Relaxed structures from a DFT study of Ru substituting for Ni at the coincidence interface of NiAl(110) with O-terminated α-quartz SiO2(0001)

They can include metastable forms and reference structures, such as a clean host or a free molecule. Learned potentials proposed many of the starting structures, and made any amorphous part.

A periodic cell (Al92Ni91O96RuSi40), relaxed in r2SCAN with the first 54 atoms held:
320
Lattice="8.5906 0 0 0 20.2483 0 -0.2055 -1.1179 22.9978" pbc="T T T"
Al 0.323 1.729 0.011
Al 5.979 9.548 0.025
Al 0.394 13.598 -0.001
Ni 4.376 11.595 0.145
Ni 4.623 15.631 0.084
Ni 7.573 15.771 0.084
Al 6.074 5.73 0.183
Ni 1.766 19.882 0.2
Ni 4.412 19.917 0.238
Ni 7.407 20.069 0.189
Ni 7.306 3.6 0.286
Ni 2.131 4.267 0.263
Ni 1.568 7.398 0.301
Ni 7.726 11.599 0.334
Ni 4.506 3.777 0.377
Ni 7.671 7.635 0.387
Ni 3.167 9.546 0.438
Ni 1.755 11.624 0.533
O 2.204 10.683 20.132
Si 1.721 12.199 20.113
Si 6.151 -0.818 20.418
Si 1.805 7.101 20.401
Si 5.924 9.851 20.381
Si 6.051 14.707 20.443
Si 1.688 17.089 20.406
Si 5.831 4.633 20.533
Si 1.35 2.234 20.606
O 5.475 0.411 21.19
O 1.165 8.38 21.202
O 6.087 8.532 21.294
O 2.344 15.921 21.348
O 1.01 3.581 21.419
O 5.422 11.062 21.354
O 6.557 13.489 21.383
O 5.229 15.69 21.448
O 6.41 18.176 21.432
O 2.326 6.003 21.451
Al 2.36 9.73 21.535
O 0.728 17.831 21.503
O 6.87 3.853 21.569
O 1.46 12.817 21.64
O 1.416 0.973 21.668
O 4.889 5.296 21.715
Al -0.101 4.444 22.546
Al 3.287 5 22.596
Al 5.874 12.322 22.563
Al 5.809 16.915 22.613
Al 5.644 0.659 22.918
Al 0.334 8.46 22.94
Al 3.006 16.685 22.894
Al 0.069 16.781 22.876
Al 2.833 0.674 22.972
Al 2.891 12.56 22.989
Ni 1.487 14.754 22.977
Ni 4.699 13.734 1.826
Ni 4.66 17.792 1.837
Ni 7.375 17.816 1.776
Ni 7.422 13.746 1.901
Al 3.173 15.746 1.941
Ni 1.736 17.771 1.904
Ni 7.42 1.645 2.001
Al 0.357 3.655 2.041
Al 0.327 15.738 1.968
Al 6.056 15.764 1.976
Al 0.269 19.825 2.046
Ni 1.718 1.561 2.065
Ni 4.568 1.613 2.077
Ni 4.497 5.674 2.064
Ni 7.555 5.654 2.064
Al 3.196 7.737 2.057
Al 6.006 7.651 2.082
Ni 7.48 9.664 2.052
Al 6.051 11.713 2.072
Ni 1.754 13.707 2.098
Al 3.124 19.818 2.123
Al 6 19.866 2.061
Al 6.006 3.663 2.208
Ni 1.761 5.703 2.183
Ni 4.722 9.712 2.188
Al 3.269 11.692 2.248
Al 3.114 3.595 2.251
Al 0.37 7.702 2.265
Ni 1.687 9.725 2.311
Al 0.276 11.723 2.321
Al 0.269 17.774 3.919
Al 3.184 17.777 3.941
Al 6.037 13.751 4.045
Ni 1.749 15.754 3.954
Ni 4.621 15.776 3.979
Ni 7.453 15.76 3.998
Al 6.035 17.795 3.963
Al 0.276 1.602 4.093
Al 3.138 1.586 4.138
Al 6.037 1.602 4.111
Ni 7.49 3.638 4.138
Al 6.033 5.641 4.111
Al 0.311 5.651 4.147
Ni 4.611 7.658 4.081
Ni 7.437 7.653 4.1
Al 0.29 13.754 4.109
Al 3.218 13.753 4.077
Ni 1.685 19.816 4.075
Ni 4.598 19.811 4.065
Ni 7.457 19.816 4.061
Ni 1.681 3.62 4.181
Ni 4.589 3.614 4.169
Al 3.163 5.649 4.158
Ni 1.793 7.688 4.169
Al 0.281 9.704 4.217
Al 3.213 9.702 4.193
Al 6.066 9.693 4.16
Ni 1.773 11.723 4.233
Ni 4.664 11.721 4.211
Ni 7.422 11.732 4.244
Ni 1.72 17.806 5.887
Al 0.354 15.76 6.04
Al 3.137 15.77 6.032
Al 6.03 15.773 6.044
Ni 4.568 17.808 6
Ni 7.489 17.77 5.982
Ni 4.606 1.615 6.142
Ni 4.595 5.602 6.146
Al 3.198 7.674 6.146
Al 6.014 7.658 6.126
Ni 1.766 13.731 6.145
Al 0.291 19.818 6.109
Al 3.134 19.834 6.081
Al 6.032 19.818 6.078
Ni 1.677 1.594 6.185
Ni 7.479 1.585 6.179
Al 0.3 3.631 6.22
Al 3.121 3.612 6.171
Al 6.064 3.607 6.183
Ni 1.724 5.667 6.171
Ni 7.487 5.662 6.164
Al 0.315 7.691 6.152
Ni 1.751 9.735 6.207
Ni 4.63 9.706 6.214
Ni 7.453 9.707 6.195
Al 0.298 11.741 6.24
Al 3.205 11.737 6.212
Al 6.043 11.759 6.245
Ni 4.61 13.764 6.152
Ni 7.461 13.767 6.175
Ni 4.483 15.812 8.029
Ni 7.588 15.776 8.026
Al 0.353 17.788 7.956
Al 3.08 17.812 7.959
Al 6.031 17.773 7.962
Al 3.151 1.583 8.109
Al 3.154 5.643 8.144
Al 6.055 5.606 8.117
Ni 1.799 7.701 8.116
Ni 4.551 19.796 8.057
Ni 7.466 19.803 8.128
Al 6.036 1.537 8.156
Al 0.282 1.584 8.242
Ni 4.536 3.608 8.153
Al 0.304 5.661 8.242
Ni 4.574 7.671 8.168
Ru 7.439 7.694 8.199
Al 0.302 9.747 8.221
Al 3.184 9.707 8.18
Al 6.047 9.755 8.2
Al 3.212 13.748 8.197
Al 0.366 13.756 8.155
Al 5.958 13.858 8.238
Ni 1.718 19.844 8.221
Ni 1.725 3.625 8.313
Ni 7.547 3.609 8.283
Ni 1.793 11.748 8.261
Ni 4.624 11.728 8.27
Ni 7.404 11.815 8.333
Ni 1.779 15.729 8.288
Ni 6.073 15.851 9.848
Ni 4.553 17.769 9.763
Ni 7.467 17.84 9.793
Ni 4.562 1.587 10.002
Ni 1.791 5.635 10.045
Ni 4.644 5.696 9.985
Ni 4.623 9.677 10.041
Ni 7.489 13.819 9.955
Ni 1.678 17.825 9.957
Ni 1.834 1.579 10.06
Ni 7.368 1.649 10.144
Al 5.969 3.611 10.084
Ni 0.415 7.645 10.113
Ni 1.756 9.734 10.066
Ni 1.788 13.685 10.11
Ni 7.372 5.652 10.169
Ni 7.442 9.618 10.161
Ni 5.924 19.738 10.175
Al 0.121 -0.381 10.347
Al 5.995 7.692 10.289
Al 3.241 11.661 10.348
Al 0.308 11.785 10.315
Al 0.238 15.881 10.315
Al 3.297 -0.494 10.433
Al 3.112 7.683 10.444
Al 3.289 15.836 10.357
Al 3.245 3.653 10.507
Al 6.017 11.787 10.517
Al 0.387 3.583 10.6
O 7.655 11.168 11.639
O 4.565 12.371 11.62
O 3.152 14.562 11.656
Al 6.006 17.526 11.663
O 0.185 15.353 12.019
Al 5.541 0.897 12.092
Al 1.365 18.375 12.182
O 0.314 -0.42 12.316
O 3.631 4.141 12.276
O 0.65 4.169 12.306
Al 5.279 5.388 12.296
O 7.092 5.589 12.301
O 2.794 7.936 12.334
Al 0.977 7.983 12.265
O 2.91 19.212 12.554
O 7.109 1.453 12.657
Si 3.942 13.53 12.65
O 4.607 17.177 12.682
O 7.227 17.389 12.902
O 0.481 9.381 13.133
O 4.453 1.72 13.167
Si 8.365 5.17 13.184
O 5.024 6.84 13.19
Si 8.165 10.682 13.159
Si 8.205 16.192 13.238
Si 8.279 0.659 13.39
Si 4.023 18.432 13.442
Si 4.011 3.178 13.53
O 5.128 14.288 13.477
Si 3.853 7.811 13.577
O 0.655 6.583 13.708
O 2.955 12.728 13.695
O 0.99 17.24 13.68
O 5.241 19.513 13.736
O 0.41 11.942 13.765
O 0.798 1.692 13.941
O 5.302 4.182 13.952
O 4.427 9.258 14.02
O 6.815 10.395 13.977
O 7.563 15.19 14.347
O 7.804 4.581 14.602
O 7.656 -0.168 14.659
O 2.928 3.093 14.721
Si 1.749 12.18 14.661
O 3.013 7.155 14.798
Si 6.086 14.602 14.763
O 3.299 17.925 14.807
Si 5.728 9.656 14.895
Si 6.16 -0.585 15.099
Si 1.819 17.384 15.134
Si 1.733 2.095 15.188
Si 6.326 4.402 15.232
Si 1.477 6.925 15.182
O 2.022 10.777 15.448
O 6.246 13.201 15.544
O 6.322 8.319 15.6
O 1.719 15.908 15.689
O 2.226 0.694 15.822
O 0.962 8.304 15.848
O 1.478 13.3 15.796
O 5.442 15.698 15.772
O 6.131 18.265 15.866
O 5.468 0.568 15.98
O 5.857 5.712 16.029
O 5.308 10.726 16.015
O 6.226 3.093 16.137
O 1.4 5.643 16.136
O 1.151 18.482 16.091
O 0.976 2.967 16.326
Si 1.551 9.671 16.552
Si 6.071 7.171 16.707
Si 5.739 12.138 16.654
Si 1.564 14.64 16.677
Si 5.755 16.96 16.743
Si 1.711 -0.436 16.855
Si 5.676 1.819 16.967
Si 1.234 4.355 17.111
O 2.844 9.277 17.431
O 4.405 12.644 17.396
O 0.367 10.256 17.488
O 0.2 14.774 17.535
O 4.254 2.198 17.637
O 7.4 7.065 17.63
O 4.77 7.505 17.593
O 2.876 14.712 17.61
O 4.407 17.208 17.612
O 0.466 0.121 17.694
O 6.942 11.947 17.691
O 7.059 16.723 17.671
O 2.986 -0.814 17.753
O 2.575 4.215 18.038
O -0.121 4.627 17.962
O 6.758 1.429 18.076
Si 3.866 8.549 18.441
Si 3.844 13.728 18.442
Si 8.057 11.136 18.513
Si 8.146 15.889 18.522
Si 3.874 18.387 18.599
Si 7.953 5.983 18.692
Si 8.043 0.758 18.764
Si 3.604 3.166 18.753
O 0.809 16.745 19.087
O 4.816 9.604 19.202
O 0.374 12.281 19.233
O 5.105 14.421 19.159
O 5.212 19.066 19.154
O 0.651 6.559 19.437
O 0.186 1.96 19.541
O 4.851 3.88 19.507
O 3.043 7.689 19.544
O 7.33 10.212 19.624
O 2.928 13.1 19.586
O 6.737 5.655 19.699
O 7.593 -0.399 19.786
O 2.772 2.316 19.841
O 7.418 15.312 19.831
O 2.962 17.909 19.836

A periodic cell (Al92Ni91O96RuSi40), relaxed in r2SCAN with the first 54 atoms held:
320
Lattice="8.5906 0 0 0 20.2483 0 -0.2055 -1.1179 22.9978" pbc="T T T"
Al 0.323 1.729 0.011
Al 5.979 9.548 0.025
Al 0.394 13.598 -0.001
Ni 4.376 11.595 0.145
Ni 4.623 15.631 0.084
Ni 7.573 15.771 0.084
Al 6.074 5.73 0.183
Ni 1.766 19.882 0.2
Ni 4.412 19.917 0.238
Ni 7.407 20.069 0.189
Ni 7.306 3.6 0.286
Ni 2.131 4.267 0.263
Ni 1.568 7.398 0.301
Ni 7.726 11.599 0.334
Ni 4.506 3.777 0.377
Ni 7.671 7.635 0.387
Ni 3.167 9.546 0.438
Ni 1.755 11.624 0.533
O 2.204 10.683 20.132
Si 1.721 12.199 20.113
Si 6.151 -0.818 20.418
Si 1.805 7.101 20.401
Si 5.924 9.851 20.381
Si 6.051 14.707 20.443
Si 1.688 17.089 20.406
Si 5.831 4.633 20.533
Si 1.35 2.234 20.606
O 5.475 0.411 21.19
O 1.165 8.38 21.202
O 6.087 8.532 21.294
O 2.344 15.921 21.348
O 1.01 3.581 21.419
O 5.422 11.062 21.354
O 6.557 13.489 21.383
O 5.229 15.69 21.448
O 6.41 18.176 21.432
O 2.326 6.003 21.451
Al 2.36 9.73 21.535
O 0.728 17.831 21.503
O 6.87 3.853 21.569
O 1.46 12.817 21.64
O 1.416 0.973 21.668
O 4.889 5.296 21.715
Al -0.101 4.444 22.546
Al 3.287 5 22.596
Al 5.874 12.322 22.563
Al 5.809 16.915 22.613
Al 5.644 0.659 22.918
Al 0.334 8.46 22.94
Al 3.006 16.685 22.894
Al 0.069 16.781 22.876
Al 2.833 0.674 22.972
Al 2.891 12.56 22.989
Ni 1.487 14.754 22.977
Ni 4.698 13.731 1.824
Ni 4.66 17.788 1.836
Ni 7.374 17.81 1.77
Ni 7.426 13.735 1.919
Al 3.173 15.744 1.943
Ni 1.736 17.77 1.906
Ni 7.42 1.649 2.002
Al 0.363 3.656 2.028
Al 0.328 15.735 1.97
Al 6.058 15.758 1.977
Al 0.267 19.818 2.042
Ni 1.722 1.557 2.056
Ni 4.567 1.607 2.066
Ni 4.498 5.673 2.069
Ni 7.554 5.653 2.068
Al 6.009 7.649 2.087
Al 3.198 7.734 2.056
Ni 7.481 9.663 2.056
Al 6.046 11.709 2.067
Ni 1.757 13.703 2.096
Al 3.126 19.809 2.119
Al 6.002 19.86 2.058
Al 3.119 3.594 2.246
Al 6 3.661 2.2
Ni 1.767 5.699 2.187
Ni 4.722 9.707 2.19
Al 3.269 11.687 2.249
Al 0.372 7.697 2.268
Ni 1.69 9.722 2.31
Al 0.283 11.716 2.318
Al 0.272 17.767 3.923
Al 3.183 17.769 3.944
Al 6.032 13.746 4.047
Ni 1.752 15.746 3.96
Ni 4.619 15.77 3.982
Ni 7.457 15.751 4.002
Al 6.038 17.785 3.959
Al 0.275 1.591 4.071
Al 3.151 1.578 4.119
Al 6.029 1.594 4.106
Ni 7.493 3.616 4.104
Al 0.319 5.642 4.147
Al 6.034 5.635 4.108
Ni 4.607 7.65 4.084
Ni 7.444 7.644 4.11
Al 0.297 13.749 4.11
Al 3.22 13.744 4.078
Ni 1.688 19.807 4.065
Ni 4.599 19.798 4.058
Ni 7.454 19.809 4.058
Ni 1.685 3.608 4.162
Ni 4.59 3.613 4.166
Al 3.163 5.642 4.17
Ni 1.8 7.679 4.17
Al 0.288 9.697 4.216
Al 3.213 9.692 4.198
Al 6.069 9.685 4.161
Ni 1.776 11.714 4.236
Ni 4.665 11.709 4.216
Ni 7.422 11.742 4.218
Ni 1.724 17.806 5.905
Al 0.356 15.747 6.044
Al 3.138 15.756 6.037
Al 6.033 15.755 6.047
Ni 4.575 17.791 5.997
Ni 7.482 17.758 5.979
Ni 1.692 1.583 6.118
Ni 4.587 1.614 6.143
Ni 7.487 5.642 6.144
Al 6.033 7.65 6.132
Ni 1.77 13.714 6.144
Al 0.287 19.809 6.093
Al 3.143 19.824 6.074
Al 6.029 19.809 6.069
Ni 7.486 1.582 6.155
Al 0.304 3.622 6.195
Al 3.123 3.613 6.165
Al 6.065 3.606 6.166
Ni 4.613 5.609 6.156
Ni 1.714 5.652 6.197
Al 0.313 7.676 6.161
Al 3.197 7.662 6.159
Ni 1.748 9.713 6.218
Ni 4.636 9.682 6.217
Ni 7.465 9.691 6.179
Al 0.298 11.721 6.241
Al 3.208 11.715 6.217
Al 6.053 11.738 6.243
Ni 4.613 13.745 6.154
Ni 7.465 13.748 6.173
Ni 4.491 15.79 8.032
Ni 7.588 15.757 8.027
Al 0.347 17.767 7.955
Al 3.09 17.792 7.964
Al 6.032 17.759 7.961
Al 6.039 1.538 8.113
Al 3.129 1.583 8.115
Ni 4.55 3.609 8.141
Al 6.087 5.632 8.112
Ni 1.789 7.691 8.139
Ni 7.442 7.681 8.127
Ni 1.713 19.791 8.15
Ni 4.56 19.788 8.058
Ni 7.458 19.789 8.114
Al 0.299 1.577 8.185
Ni 7.541 3.62 8.239
Al 3.162 5.645 8.152
Al 0.282 5.694 8.231
Ni 4.61 7.658 8.155
Al 0.29 9.698 8.202
Al 3.195 9.682 8.194
Al 6.072 9.7 8.17
Al 0.369 13.73 8.155
Al 3.217 13.727 8.197
Al 5.964 13.829 8.24
Ni 1.718 3.655 8.269
Ni 1.801 11.726 8.263
Ni 4.633 11.704 8.266
Ni 1.781 15.709 8.29
Ni 7.399 11.775 8.351
Ni 4.56 17.761 9.766
Ni 7.471 17.822 9.792
Ni 7.499 13.814 9.946
Ni 6.078 15.838 9.851
Ni 4.623 1.588 9.987
Ni 1.769 5.665 10.035
Ni 4.672 5.7 9.967
Ni 4.682 9.652 10.025
Ni 1.671 17.826 9.96
Ru 1.771 1.564 10.129
Ni 7.36 1.646 10.081
Al 5.983 3.612 10.074
Ni 0.319 7.64 10.063
Ni 7.447 9.61 10.094
Ni 1.722 9.712 10.054
Ni 1.796 13.661 10.108
Ni 7.406 5.594 10.152
Al 6.088 7.665 10.225
Ni 5.939 19.734 10.186
Al 0.307 11.757 10.327
Al 0.247 15.868 10.32
Al 0.065 -0.387 10.386
Al 3.147 7.68 10.419
Al 3.258 11.622 10.351
Al 3.292 15.824 10.354
Al 3.321 -0.507 10.451
Al 3.24 3.671 10.511
Al 6.045 11.739 10.571
Al 0.387 3.605 10.679
O 4.572 12.355 11.625
O 7.635 11.315 11.703
O 3.162 14.549 11.651
Al 6.013 17.521 11.668
O 0.202 15.344 12.024
Al 5.586 0.917 12.091
Al 0.945 8.046 12.211
Al 1.365 18.383 12.195
O 3.659 4.165 12.276
Al 5.269 5.394 12.295
O 7.074 5.61 12.32
O 2.771 7.959 12.293
O 0.29 -0.436 12.362
O 0.655 4.22 12.365
O 2.921 19.21 12.555
Si 3.953 13.522 12.65
O 4.615 17.177 12.687
O 7.095 1.466 12.773
O 7.235 17.375 12.902
O 4.423 1.718 13.107
O 0.485 9.45 13.093
Si 8.346 5.22 13.216
O 4.976 6.836 13.183
Si 8.16 10.746 13.182
Si 8.218 16.183 13.243
Si 8.28 0.65 13.444
Si 4.025 3.176 13.52
Si 3.828 7.842 13.546
O 5.141 14.285 13.471
Si 4.035 18.434 13.45
O 0.624 6.64 13.711
O 2.968 12.729 13.704
O 0.998 17.236 13.686
O 0.413 11.981 13.822
O 5.253 19.509 13.75
O 0.825 1.677 13.953
O 5.319 4.163 13.957
O 4.437 9.282 13.974
O 6.828 10.409 14.008
O 7.572 15.183 14.352
O 7.798 4.632 14.639
O 7.675 -0.184 14.718
O 2.954 3.087 14.72
Si 1.771 12.192 14.687
O 2.982 7.231 14.783
Si 6.093 14.598 14.763
O 3.306 17.927 14.811
Si 5.718 9.662 14.889
Si 6.162 -0.584 15.119
Si 1.825 17.389 15.14
Si 1.754 2.101 15.196
Si 6.319 4.407 15.248
Si 1.455 6.967 15.175
O 2.042 10.781 15.46
O 6.245 13.195 15.544
O 6.291 8.313 15.59
O 1.723 15.916 15.703
O 2.242 0.706 15.846
O 1.523 13.306 15.83
O 5.445 15.695 15.771
O 0.93 8.331 15.861
O 6.118 18.267 15.887
O 5.46 0.579 15.98
O 5.817 5.709 16.043
O 5.29 10.723 16.018
O 1.416 5.673 16.122
O 1.159 18.49 16.094
O 6.241 3.098 16.155
O 0.992 2.991 16.315
Si 1.544 9.687 16.561
Si 6.049 7.172 16.706
Si 5.726 12.137 16.653
Si 1.575 14.654 16.697
Si 5.751 16.953 16.749
Si 1.718 -0.431 16.865
Si 5.676 1.824 16.973
Si 1.245 4.383 17.096
O 2.825 9.28 17.449
O 4.389 12.658 17.383
O 0.36 10.287 17.486
O 0.203 14.774 17.543
O 4.253 2.208 17.636
O 7.383 7.069 17.625
O 4.755 7.511 17.596
O 2.878 14.741 17.642
O 4.404 17.196 17.622
O 0.472 0.123 17.704
O 6.918 11.952 17.707
O 7.055 16.716 17.676
O 2.991 -0.818 17.761
O -0.113 4.645 17.945
O 2.58 4.235 18.032
O 6.753 1.42 18.082
Si 3.859 8.555 18.448
Si 3.844 13.734 18.445
Si 8.047 11.15 18.519
Si 8.146 15.889 18.527
Si 3.876 18.381 18.603
Si 3.601 3.178 18.748
Si 7.95 5.991 18.685
Si 8.043 0.757 18.769
O 0.808 16.749 19.087
O 4.815 9.61 19.203
O 0.368 12.289 19.241
O 5.112 14.414 19.158
O 5.215 19.061 19.155
O 0.649 6.57 19.431
O 0.179 1.962 19.548
O 4.848 3.884 19.509
O 3.048 7.693 19.558
O 7.331 10.214 19.628
O 2.932 13.095 19.587
O 6.742 5.651 19.697
O 7.596 -0.401 19.791
O 2.767 2.323 19.833
O 7.42 15.315 19.838
O 2.965 17.908 19.843

A periodic cell (Al92Ni91O96RuSi40), relaxed in r2SCAN with the first 54 atoms held:
320
Lattice="8.5906 0 0 0 20.2483 0 -0.2055 -1.1179 22.9978" pbc="T T T"
Al 0.323 1.729 0.011
Al 5.979 9.548 0.025
Al 0.394 13.598 -0.001
Ni 4.376 11.595 0.145
Ni 4.623 15.631 0.084
Ni 7.573 15.771 0.084
Al 6.074 5.73 0.183
Ni 1.766 19.882 0.2
Ni 4.412 19.917 0.238
Ni 7.407 20.069 0.189
Ni 7.306 3.6 0.286
Ni 2.131 4.267 0.263
Ni 1.568 7.398 0.301
Ni 7.726 11.599 0.334
Ni 4.506 3.777 0.377
Ni 7.671 7.635 0.387
Ni 3.167 9.546 0.438
Ni 1.755 11.624 0.533
O 2.204 10.683 20.132
Si 1.721 12.199 20.113
Si 6.151 -0.818 20.418
Si 1.805 7.101 20.401
Si 5.924 9.851 20.381
Si 6.051 14.707 20.443
Si 1.688 17.089 20.406
Si 5.831 4.633 20.533
Si 1.35 2.234 20.606
O 5.475 0.411 21.19
O 1.165 8.38 21.202
O 6.087 8.532 21.294
O 2.344 15.921 21.348
O 1.01 3.581 21.419
O 5.422 11.062 21.354
O 6.557 13.489 21.383
O 5.229 15.69 21.448
O 6.41 18.176 21.432
O 2.326 6.003 21.451
Al 2.36 9.73 21.535
O 0.728 17.831 21.503
O 6.87 3.853 21.569
O 1.46 12.817 21.64
O 1.416 0.973 21.668
O 4.889 5.296 21.715
Al -0.101 4.444 22.546
Al 3.287 5 22.596
Al 5.874 12.322 22.563
Al 5.809 16.915 22.613
Al 5.644 0.659 22.918
Al 0.334 8.46 22.94
Al 3.006 16.685 22.894
Al 0.069 16.781 22.876
Al 2.833 0.674 22.972
Al 2.891 12.56 22.989
Ni 1.487 14.754 22.977
Ni 4.699 13.731 1.823
Ni 4.662 17.787 1.836
Ni 7.375 17.811 1.774
Ni 7.426 13.733 1.918
Al 3.175 15.743 1.942
Ni 1.737 17.767 1.903
Ni 7.424 1.648 2.008
Al 0.367 3.654 2.03
Al 0.329 15.732 1.968
Al 6.058 15.757 1.976
Al 0.27 19.818 2.046
Ni 1.723 1.555 2.063
Ni 4.567 1.605 2.074
Ni 7.554 5.649 2.069
Ni 4.499 5.671 2.067
Al 6.011 7.647 2.087
Al 3.2 7.733 2.055
Ni 7.481 9.664 2.054
Al 6.046 11.707 2.066
Ni 1.758 13.703 2.097
Al 3.126 19.81 2.125
Al 6.003 19.859 2.061
Al 3.118 3.59 2.25
Al 5.998 3.658 2.2
Ni 1.768 5.7 2.184
Ni 4.723 9.704 2.191
Al 3.27 11.684 2.249
Al 0.37 7.695 2.268
Ni 1.69 9.717 2.31
Al 0.285 11.714 2.317
Al 0.269 17.765 3.921
Al 3.187 17.767 3.94
Al 6.032 13.742 4.045
Ni 1.75 15.743 3.955
Ni 7.457 15.744 3.996
Ni 4.624 15.767 3.98
Al 6.041 17.783 3.965
Al 0.288 1.587 4.088
Al 3.144 1.575 4.142
Al 6.029 1.589 4.105
Ni 7.496 3.611 4.095
Al 0.317 5.636 4.147
Al 6.037 5.629 4.114
Ni 4.612 7.646 4.082
Ni 7.443 7.639 4.111
Al 0.297 13.744 4.109
Al 3.22 13.74 4.077
Ni 1.688 19.804 4.076
Ni 4.604 19.798 4.066
Ni 7.457 19.807 4.064
Ni 1.688 3.607 4.173
Ni 4.591 3.607 4.17
Al 3.165 5.638 4.165
Ni 1.798 7.676 4.168
Al 0.287 9.693 4.216
Al 3.215 9.689 4.198
Al 6.07 9.68 4.161
Ni 1.776 11.71 4.237
Ni 4.665 11.705 4.217
Ni 7.423 11.737 4.214
Ni 1.721 17.789 5.883
Al 0.356 15.743 6.041
Al 3.14 15.75 6.028
Al 6.038 15.754 6.046
Ni 4.577 17.788 5.998
Ni 7.492 17.76 5.993
Ni 7.473 1.569 6.14
Al 6.038 7.637 6.134
Ni 1.77 13.709 6.148
Al 0.294 19.805 6.115
Al 3.142 19.817 6.078
Al 6.036 19.802 6.086
Ni 1.683 1.575 6.189
Ni 4.615 1.605 6.158
Al 0.308 3.61 6.198
Al 3.125 3.604 6.171
Al 6.065 3.597 6.17
Ni 4.604 5.603 6.154
Ni 7.496 5.615 6.162
Ni 1.72 5.657 6.183
Al 0.31 7.668 6.16
Al 3.199 7.658 6.153
Ni 1.747 9.705 6.215
Ni 4.639 9.674 6.217
Ni 7.465 9.683 6.18
Al 0.298 11.714 6.239
Al 3.209 11.707 6.217
Al 6.054 11.731 6.241
Ni 4.614 13.739 6.15
Ni 7.466 13.742 6.168
Al 3.086 17.785 7.946
Ni 4.489 15.778 8.021
Ni 7.592 15.756 8.025
Al 0.359 17.769 7.96
Al 6.032 17.753 7.974
Al 3.151 1.574 8.116
Al 6.081 5.626 8.111
Ni 1.791 7.68 8.128
Ni 7.446 7.669 8.136
Ni 4.557 19.775 8.057
Al 6.044 1.533 8.167
Al 0.288 1.576 8.222
Ni 4.542 3.601 8.152
Ni 7.536 3.617 8.22
Al 3.159 5.637 8.152
Al 0.289 5.682 8.231
Ni 4.607 7.651 8.152
Al 0.291 9.688 8.2
Al 3.193 9.675 8.189
Al 6.074 9.689 8.172
Al 0.366 13.721 8.153
Al 3.219 13.714 8.195
Al 5.965 13.823 8.233
Ni 1.736 19.822 8.213
Ni 7.465 19.785 8.153
Ni 1.723 3.627 8.301
Ni 1.799 11.717 8.26
Ni 4.636 11.695 8.265
Ni 7.399 11.764 8.349
Ni 1.783 15.696 8.284
Ni 6.079 15.831 9.841
Ni 4.531 17.721 9.764
Ni 7.481 17.825 9.802
Ni 7.495 13.801 9.942
Ni 4.535 1.574 10.02
Ni 1.768 5.636 10.037
Ni 4.671 5.705 9.97
Ni 4.676 9.643 10.022
Ni 1.699 17.787 9.952
Ni 1.839 1.585 10.076
Al 5.983 3.627 10.08
Ni 7.405 5.625 10.15
Ni 0.338 7.634 10.064
Ni 7.455 9.598 10.096
Ni 1.723 9.707 10.053
Ni 1.796 13.642 10.104
Ru 7.413 1.651 10.233
Al 6.077 7.668 10.225
Ni 5.893 19.672 10.195
Al 0.201 -0.424 10.344
Al 3.259 11.612 10.349
Al 0.305 11.745 10.324
Al 0.243 15.849 10.313
Al 3.292 15.784 10.346
Al 3.136 7.671 10.418
Al 3.305 19.73 10.433
Al 3.25 3.669 10.491
Al 6.044 11.725 10.568
Al 0.403 3.592 10.697
O 4.574 12.34 11.627
O 7.634 11.306 11.704
O 3.159 14.528 11.656
Al 6.005 17.472 11.663
O 0.201 15.321 12.018
Al 5.507 0.799 12.123
Al 0.948 8.053 12.21
Al 1.399 18.313 12.18
O 0.358 -0.489 12.342
O 3.669 4.125 12.256
Al 5.278 5.402 12.288
O 7.086 5.593 12.309
O 2.773 7.957 12.296
O 0.695 4.233 12.373
O 2.935 19.174 12.548
O 7.138 1.353 12.557
Si 3.955 13.505 12.652
O 4.636 17.14 12.725
O 7.249 17.361 12.886
O 0.484 9.449 13.101
O 4.509 1.723 13.193
Si 8.36 5.219 13.211
O 4.988 6.844 13.178
Si 8.159 10.744 13.185
Si 8.22 16.162 13.236
Si 8.308 0.615 13.364
Si 4.035 3.178 13.525
Si 3.833 7.841 13.546
O 5.143 14.27 13.471
Si 4.04 18.406 13.45
O 0.624 6.644 13.712
O 2.971 12.717 13.709
O 1.012 17.202 13.681
O 5.248 19.517 13.721
O 0.411 11.981 13.824
O 0.788 1.689 13.915
O 5.303 4.197 13.961
O 4.436 9.282 13.979
O 6.827 10.411 14.013
O 7.573 15.17 14.35
O 7.796 4.626 14.628
O 7.646 -0.146 14.652
O 2.926 3.089 14.69
Si 1.769 12.19 14.69
O 2.988 7.222 14.781
Si 6.093 14.588 14.762
O 3.308 17.929 14.82
Si 5.718 9.66 14.892
Si 6.16 -0.582 15.099
Si 1.825 17.386 15.14
Si 1.724 2.105 15.163
Si 6.319 4.413 15.245
Si 1.46 6.965 15.173
O 2.038 10.781 15.465
O 6.244 13.189 15.549
O 6.293 8.31 15.591
O 1.725 15.922 15.723
O 2.214 0.709 15.812
O 1.522 13.31 15.829
O 5.448 15.691 15.767
O 6.134 18.257 15.844
O 0.936 8.328 15.862
O 5.461 0.558 15.988
O 5.29 10.716 16.025
O 6.23 3.085 16.126
O 1.415 5.67 16.116
O 5.831 5.706 16.059
O 1.143 18.5 16.069
O 0.973 2.991 16.292
Si 1.544 9.685 16.564
Si 6.054 7.175 16.712
Si 5.724 12.132 16.659
Si 1.574 14.652 16.704
Si 5.758 16.957 16.733
Si 1.708 -0.426 16.846
Si 5.675 1.82 16.965
Si 1.238 4.376 17.085
O 4.387 12.654 17.387
O 2.827 9.28 17.451
O 0.358 10.282 17.488
O 0.199 14.772 17.546
O 4.254 2.204 17.632
O 7.387 7.077 17.633
O 4.757 7.512 17.598
O 2.877 14.738 17.647
O 4.413 17.215 17.602
O 2.983 -0.815 17.739
O 0.466 0.126 17.691
O 6.917 11.95 17.711
O 7.061 16.725 17.664
O -0.117 4.645 17.937
O 2.574 4.22 18.018
O 6.757 1.43 18.074
Si 3.86 8.556 18.449
Si 3.844 13.73 18.449
Si 8.048 11.148 18.521
Si 8.144 15.893 18.525
Si 3.873 18.39 18.591
Si 3.6 3.175 18.744
Si 7.952 5.99 18.684
Si 8.042 0.759 18.763
O 0.806 16.75 19.087
O 4.817 9.611 19.202
O 0.37 12.289 19.239
O 5.114 14.414 19.157
O 5.208 19.069 19.155
O 0.653 6.563 19.43
O 0.182 1.96 19.544
O 4.845 3.887 19.506
O 3.049 7.693 19.558
O 7.333 10.213 19.631
O 2.934 13.094 19.593
O 6.743 5.648 19.695
O 7.592 -0.401 19.782
O 2.767 2.322 19.831
O 7.415 15.322 19.834
O 2.96 17.907 19.827
